DFT results

* C12H13NO6 (P-1, no. 2): r2SCAN with spin–orbit coupling spin splitting ΔEVB 0.00 meV, valence-band spin-splitting coefficient α 0.00 eV Å, conduction-band spin splitting Δc 0.00 meV, SOC-induced spin-splitting parameter α (conduction band) 0.00 eV Å
* ScSb3S6 (P21/m, no. 11): r2SCAN+rVV10 electron DOS effective mass 1.1 m_0, conduction band effective density of states Nc at 300 K 3e+19 cm^-3, spacing of the two lowest CBs 0.34 eV, mh* 0.98 m_0, valence-band density-of-states effective mass 1.5 m_0, 300 K effective density of valence-band states NV 4.5e+19 cm^-3
* AcNiF6 (C2/m, no. 12): r2SCAN+U shifted to the HSE06 gap energy at which direct absorption first reaches 1 per micrometre 3.02 eV, theoretical absorption onset energy minus bandgap 0.36 eV, energy at which direct absorption first reaches 10 per micrometre 4.88 eV, direct absorption coefficient at 589 nm 0.00 per μm, ideal PCE at 0.5 μm absorber thickness (direct transitions only) 3.7 %
* Ca3ZnAl (Cmcm, no. 63): r²SCAN bulk resistivity times mean free path along the axis where the product is largest 19.5 ×10⁻¹⁶ Ω m²
* ZrWSi (Pnma, no. 62): r²SCAN theoretical band gap with SOC 0.00 eV
* Sc2Zr3Ge4 (P21/c, no. 14): r²SCAN plasma frequency 2.09 eV, √⟨v_F²⟩ 2.38 ×10⁵ m/s, electrical resistivity times electron MFP 28.6 ×10⁻¹⁶ Ω m², lowest Drude plasma frequency 1.82 eV, largest principal value of ωp 2.35 eV, resistivity–mean free path product along the best axis 23.1 ×10⁻¹⁶ Ω m²
* LiAgCo2F8 (Cmmm, no. 65): r2SCAN+U electron DOS effective mass 5.2 m_0, conduction band effective density of states Nc at 300 K 3e+20 cm^-3, spacing of the two lowest conduction bands in the spin channel of the CBM 0.08 eV, mh* 0.54 m_0, valence-band density-of-states effective mass 2.3 m_0, 300 K effective density of valence-band states NV 8.9e+19 cm^-3
* Sc2RhGa (P4/mmm): r²SCAN atomic volume 17.7 Å³/atom
* NaLaSe4 (P4/nbm, no. 125): r2SCAN+rVV10 energy spacing of the two uppermost valence bands 0.35 eV
* SrPdIO6 (C2, no. 5): HSE06 theoretical smallest valence-to-conduction band separation at the same k-point 2.50 eV
* CsGe (I41/acd, no. 142): r²SCAN Vzz(Ge) -2.10 ×10²¹ V/m², electric field gradient asymmetry η at the germanium nucleus 0.37, magnitude of CQ(Ge) 9.95 MHz, highest nuclear quadrupole resonance frequency of germanium 1.64 MHz
* CH4Co2O7P2 (C2/c, no. 15): r2SCAN+rVV10 average QTAIM atomic volume of Co 9.9 Å3, average QTAIM atomic volume of H 4.4 Å3, average QTAIM atomic volume of C 12.7 Å3, average QTAIM atomic volume of P 3.3 Å3, average QTAIM atomic volume of O 14.7 Å3